Q: What does revPBE+D3(BJ) give for InCuO2 in #156?
A: The N(E) within ~0.2 eV of E_F is 0.426 states/eV per atom and the mean carrier speed at the Fermi energy is 1.928 10⁵ m/s.